Simulation summary

formula, system, functional, remark, ²H quadrupole coupling C_Q (eQV_zz/h) [MHz], asymmetry parameter η of the electric field gradient tensor
non-crystalline In–Ga–Zn oxide with [In]:[Ga]:[Zn] = 2:2:1, "H atom (of a hydroxyl; nearest O at 0.971 and 2.10 Å; its O has Ga at 2.01 Å (which has 5 O), In at 2.21 Å (7 O), In at 2.46 Å (6 O)) at interstitial H (charge -1; as a hydroxyl; nearest metals Ga at 2.7 Å, Zn at 2.7 Å, In at 2.9 Å, In at 2.9 Å and In at 3.1 Å)", HSE06 on r²SCAN geometries, "such values missed their lab check, which had only other elements; a learned potential made the glass; metals trap two of the electrons, and in HSE06 such forms are almost never as stable as charge +1", 0.278, 0.04
amorphous In-Ga-Zn oxide (In:Ga:Zn = 2:1:2), "H atom (neighbours In at 1.84 Å (which has 5 O), In at 2.23 Å (5 O); nearest O at 2.63 and 2.82 Å) at an O vacancy holding one H (charge -1; as H on metal; the missing O was bonded to 2 In and 2 Zn; nearest metals In at 2.2 Å, In at 2.2 Å, Zn at 2.5 Å, Zn at 2.9 Å and Zn at 3.0 Å)", DFT (r2SCAN), "such values missed their lab check, which had only other elements; a learned potential made the glass; it may ionize in a larger cell; metals trap two of the electrons, and in HSE06 such forms are almost never as stable as charge +1; includes a lasting rearrangement of the glass", 0.034, 0.71
low-density amorphous InGaZnO4 (4.75 g/cm³), "H atom (of a hydroxyl; nearest O at 0.978 and 1.92 Å; its O has Zn at 2.02 Å (which has 4 O), Zn at 2.12 Å (4 O), In at 2.15 Å (5 O)) at interstitial H (charge +1; as a hydroxyl; nearest metals Zn at 2.3 Å, Zn at 2.4 Å, In at 2.6 Å, Zn at 2.7 Å and Ga at 2.9 Å)", DFT (r2SCAN), "such values missed their lab check, which had only other elements; a learned potential made the glass", 0.255, 0.08
amorphous Ga-Zn oxide (Ga:Zn = 1:5), "H atom (neighbours Zn at 1.56 Å (which has 3 O), Zn at 1.74 Å (3 O); nearest O at 2.72 and 2.85 Å) at an O vacancy holding one H (charge -1; as H on metal; the missing O was bonded to 4 Zn; nearest metals Zn at 1.7 Å, Zn at 2.1 Å, Zn at 2.2 Å, Zn at 2.7 Å and Ga at 3.1 Å)", HSE06 on r²SCAN geometries, "such values missed their lab check, which had only other elements; a learned potential made the glass; it may ionize in a larger cell; metals trap two of the electrons, and in HSE06 such forms are almost never as stable as charge +1", 0.071, 0.41
non-crystalline In–Ga–Zn oxide with [In]:[Ga]:[Zn] = 10:1:1, "H atom (neighbours In at 1.84 Å (which has 5 O), In at 2.12 Å (5 O); nearest O at 2.61 and 2.63 Å) at interstitial H (charge -1; as H on metal; nearest metals In at 1.8 Å, In at 2.1 Å, In at 2.8 Å, In at 2.8 Å and In at 2.8 Å)", DFT (r2SCAN), "such values missed their lab check, which had only other elements; a learned potential made the glass; usually not the lowest form at this charge", 0.039, 0.57
non-crystalline In–Ga–Zn oxide with [In]:[Ga]:[Zn] = 1:3:6, "H atom (neighbours Zn at 1.64 Å (which has 3 O), Zn at 1.69 Å (3 O); nearest O at 2.43 and 2.52 Å) at interstitial H (charge -1; as H on metal; nearest metals Zn at 1.6 Å, Zn at 1.7 Å, Ga at 2.3 Å, Zn at 2.9 Å and Zn at 3.0 Å)", HSE06 on r²SCAN geometries, "such values missed their lab check, which had only other elements; a learned potential made the glass; usually not the lowest form at this charge", 0.053, 0.88
amorphous indium-gallium oxide (1:2 In:Ga), "H atom (neighbours Ga at 1.55 Å (which has 4 O); nearest O at 2.35 and 2.65 Å) at interstitial H (charge -1; as H on metal; nearest metals Ga at 1.5 Å, Ga at 2.2 Å, Ga at 2.8 Å, Ga at 3.1 Å and Ga at 3.7 Å)", HSE06 on r²SCAN geometries, "such values missed their lab check, which had only other elements; a learned potential made the glass; usually not the lowest form at this charge; includes a lasting rearrangement of the glass", 0.088, 0.07
amorphous gallium-zinc oxide (2:1 Ga:Zn), "H atom (neighbours Ga at 1.57 Å (which has 3 O); nearest O at 2.65 and 2.75 Å) at an O vacancy holding two H (charge 0; as two H on metals; the missing O was bonded to 3 Ga; nearest metals Ga at 1.6 Å, Ga at 2.2 Å, Ga at 3.1 Å, Zn at 3.2 Å and Ga at 3.3 Å)", HSE06 on r²SCAN geometries, "such values missed their lab check, which had only other elements; a learned potential made the glass", 0.071, 0.08
amorphous In-Zn oxide (In:Zn = 1:1), "H atom (of a hydroxyl; nearest O at 0.970 and 2.08 Å; its O has Zn at 2.06 Å (which has 4 O), In at 2.30 Å (6 O), In at 2.37 Å (6 O)) at interstitial H (charge -1; as a hydroxyl; nearest metals Zn at 2.7 Å, In at 2.7 Å, In at 2.8 Å, Zn at 2.8 Å and In at 3.0 Å)", DFT (r2SCAN), "such values missed their lab check, which had only other elements; a learned potential made the glass; it may ionize in a larger cell; metals trap two of the electrons, and in HSE06 such forms are almost never as stable as charge +1; includes a lasting rearrangement of the glass", 0.283, 0.02
glassy In2O3, "H atom (of a hydroxyl; nearest O at 0.980 and 2.02 Å; its O has In at 2.22 Å (which has 4 O), In at 2.28 Å (5 O), In at 2.47 Å (6 O)) at an O vacancy holding two H (charge +2; as one H on metal and a hydroxyl; the missing O was bonded to 4 In; nearest metals In at 2.0 Å, In at 2.1 Å, In at 2.7 Å, In at 2.8 Å and In at 3.8 Å)", DFT (r2SCAN), "such values missed their lab check, which had only other elements; a learned potential made the glass", 0.257, 0.06
non-crystalline In–Ga–Zn oxide with [In]:[Ga]:[Zn] = 2:1:1, "H atom (of a hydroxyl; nearest O at 0.979 and 1.97 Å; its O has Ga at 1.93 Å (which has 5 O), In at 2.08 Å (6 O)) at interstitial H (charge -1; as a hydroxyl; nearest metals Ga at 2.4 Å, In at 2.7 Å, In at 2.9 Å, Zn at 2.9 Å and In at 3.1 Å)", HSE06 on r²SCAN geometries, "such values missed their lab check, which had only other elements; a learned potential made the glass; the structure isn't a minimum in HSE06; it may ionize in a larger cell; metals trap two of the electrons, and in HSE06 such forms are almost never as stable as charge +1; includes a lasting rearrangement of the glass", 0.252, 0.10
amorphous indium-gallium oxide (1:1 In:Ga), "H atom (of a hydroxyl; nearest O at 0.975 and 1.88 Å; its O has In at 2.18 Å (which has 6 O), In at 2.24 Å (6 O), In at 2.61 Å (5 O)) at interstitial H (charge -1; as a hydroxyl; nearest metals In at 2.4 Å, In at 2.5 Å, Ga at 2.8 Å, In at 2.9 Å and In at 3.0 Å)", DFT (r2SCAN), "such values missed their lab check, which had only other elements; a learned potential made the glass; it may ionize in a larger cell; metals trap two of the electrons, and in HSE06 such forms are almost never as stable as charge +1; includes a lasting rearrangement of the glass", 0.266, 0.10
amorphous In-Ga-Zn oxide (In:Ga:Zn = 5:1:3), "H atom (neighbours Zn at 1.68 Å (which has 4 O), Zn at 1.76 Å (4 O), Zn at 1.94 Å (4 O); nearest O at 2.44 and 2.50 Å) at interstitial H (charge -1; as H on metal; nearest metals Zn at 1.7 Å, Zn at 1.8 Å, Zn at 1.9 Å, In at 3.3 Å and In at 3.3 Å)", LAK on r²SCAN geometries, "such values missed their lab check, which had only other elements; a learned potential made the glass; usually not the lowest form at this charge", -0.037, 0.63
amorphous In-Ga-Zn oxide (In:Ga:Zn = 1:1:4), "H atom (neighbours Ga at 1.53 Å (which has 3 O), In at 2.32 Å (5 O); nearest O at 2.09 and 2.52 Å) at interstitial H (charge -1; as H on metal; nearest metals Ga at 1.5 Å, In at 2.3 Å, Zn at 2.5 Å, Zn at 2.5 Å and Zn at 3.1 Å)", HSE06 on r²SCAN geometries, "such values missed their lab check, which had only other elements; a learned potential made the glass; usually not the lowest form at this charge; includes a lasting rearrangement of the glass", 0.082, 0.17
non-crystalline In–Ga–Zn oxide with [In]:[Ga]:[Zn] = 2:3:1, "H atom (of a hydroxyl; nearest O at 1.003 and 1.65 Å; its O has Ga at 1.90 Å (which has 4 O), Ga at 1.98 Å (3 O)) at interstitial H (charge -1; as a hydroxyl; nearest metals Ga at 2.5 Å, Ga at 2.7 Å, In at 2.8 Å, In at 3.0 Å and Ga at 3.2 Å)", HSE06 on r²SCAN geometries, "such values missed their lab check, which had only other elements; a learned potential made the glass; it may ionize in a larger cell; metals trap two of the electrons, and in HSE06 such forms are almost never as stable as charge +1", 0.193, 0.07
amorphous indium-gallium oxide (1:5 In:Ga), "H atom (neighbours Ga at 1.62 Å (which has 4 O), Ga at 1.89 Å (4 O); nearest O at 2.48 and 2.63 Å) at an O vacancy holding one H (charge -1; as H on metal; the missing O was bonded to 3 Ga; nearest metals Ga at 1.6 Å, In at 1.8 Å, Ga at 2.1 Å, Ga at 3.1 Å and Ga at 3.4 Å)", LAK on r²SCAN geometries, "such values missed their lab check, which had only other elements; a learned potential made the glass; metals trap two of the electrons, and in HSE06 such forms are almost never as stable as charge +1", 0.093, 0.03
amorphous Ga2O3, "H atom (of a hydroxyl; nearest O at 0.975 and 1.89 Å; its O has Ga at 1.95 Å (which has 5 O), Ga at 1.96 Å (5 O)) at interstitial H (charge +1; as a hydroxyl; nearest metals Ga at 2.3 Å, Ga at 2.4 Å, Ga at 2.5 Å, Ga at 2.7 Å and Ga at 3.1 Å)", HSE06 on r²SCAN geometries, "such values missed their lab check, which had only other elements; a learned potential made the glass", 0.257, 0.09
amorphous In-Zn oxide (In:Zn = 1:3), "H atom (of a hydroxyl; nearest O at 1.015 and 1.55 Å; its O has Zn at 1.94 Å (which has 4 O), Zn at 1.97 Å (4 O), Zn at 2.09 Å (4 O)) at interstitial H (charge +1; as a hydroxyl; nearest metals Zn at 2.4 Å, Zn at 2.5 Å, Zn at 2.5 Å, Zn at 2.5 Å and In at 2.6 Å)", LAK on r²SCAN geometries, "such values missed their lab check, which had only other elements; a learned potential made the glass", 0.152, 0.06
non-crystalline In–Ga–Zn oxide with [In]:[Ga]:[Zn] = 3:1:1, "H atom (neighbours Ga at 1.56 Å (which has 3 O), Ga at 2.12 Å (4 O); nearest O at 2.34 and 2.35 Å) at interstitial H (charge -1; as H on metal; nearest metals Ga at 1.6 Å, Ga at 2.1 Å, Ga at 3.1 Å, In at 3.2 Å and In at 3.2 Å)", HSE06 on r²SCAN geometries, "such values missed their lab check, which had only other elements; a learned potential made the glass; usually not the lowest form at this charge", 0.084, 0.12
non-crystalline In–Ga–Zn oxide with [In]:[Ga]:[Zn] = 1:3:2, "H atom (neighbours Ga at 1.55 Å (which has 3 O); nearest O at 2.49 and 2.52 Å) at an O vacancy holding one H (charge -1; as H on metal; the missing O was bonded to 2 Ga and 1 Zn; nearest metals Zn at 1.2 Å, Ga at 1.8 Å, Ga at 2.2 Å, Zn at 3.1 Å and Zn at 3.6 Å)", LAK on r²SCAN geometries, "such values missed their lab check, which had only other elements; a learned potential made the glass; metals trap two of the electrons, and in HSE06 such forms are almost never as stable as charge +1; includes a lasting rearrangement of the glass", 0.080, 0.09
amorphous Ga-Zn oxide (Ga:Zn = 5:1), "H atom (neighbours Ga at 1.62 Å (which has 3 O), Ga at 1.67 Å (3 O); nearest O at 2.57 and 2.63 Å) at an O vacancy holding one H (charge +1; as H on metal; the missing O was bonded to 3 Ga; nearest metals Ga at 1.7 Å, Ga at 1.8 Å, Ga at 2.2 Å, Ga at 3.5 Å and Ga at 3.5 Å)", DFT (r2SCAN), "such values missed their lab check, which had only other elements; a learned potential made the glass", 0.106, 0.11
non-crystalline In–Ga–Zn oxide with [In]:[Ga]:[Zn] = 2:1:3, "H atom (of a hydroxyl; nearest O at 0.984 and 1.78 Å; its O has Ga at 1.90 Å (which has 4 O), In at 2.61 Å (6 O)) at interstitial H (charge +1; as a hydroxyl; nearest metals Ga at 2.4 Å, In at 2.6 Å, In at 2.7 Å, In at 2.8 Å and In at 3.1 Å)", LAK on r²SCAN geometries, "such values missed their lab check, which had only other elements; a learned potential made the glass", 0.229, 0.08
amorphous In-Zn oxide (In:Zn = 5:1), "H atom (of a hydroxyl; nearest O at 1.014 and 1.53 Å; its O has In at 2.13 Å (which has 6 O), In at 2.42 Å (5 O), In at 2.50 Å (6 O), In at 2.62 Å (5 O)) at interstitial H (charge -1; as a hydroxyl; nearest metals In at 2.5 Å, In at 2.6 Å, In at 2.6 Å, In at 2.7 Å and In at 3.0 Å)", DFT (r2SCAN), "such values missed their lab check, which had only other elements; a learned potential made the glass; it may ionize in a larger cell; metals trap two of the electrons, and in HSE06 such forms are almost never as stable as charge +1; includes a lasting rearrangement of the glass", 0.157, 0.03
non-crystalline In–Ga–Zn oxide with [In]:[Ga]:[Zn] = 1:2:1, "H atom (of a hydroxyl; nearest O at 1.025 and 1.43 Å; its O has Ga at 1.81 Å (which has 4 O), In at 2.09 Å (5 O)) at an O vacancy holding two H (charge +2; as one H on metal and a hydroxyl; the missing O was bonded to 1 Ga and 3 Zn; nearest metals Zn at 1.8 Å, Zn at 1.9 Å, Zn at 2.1 Å, Ga at 2.4 Å and In at 3.4 Å)", DFT (r2SCAN), "such values missed their lab check, which had only other elements; a learned potential made the glass", 0.137, 0.15